DFT results

r2SCAN+rVV10 gives the reaction H2O(g) → OH* + H* (dissociative adsorption) at two atoms of one trimer (bare As and bare As) on bare GaAs(111)B-(2×2) (surface supercell of 1.66 nm²) (remark: other bonds change too) a formed O-As bond length in the final state (FS) of 1.85 angstrom and a formed H-As bond length in the final state (FS) of 1.51 angstrom.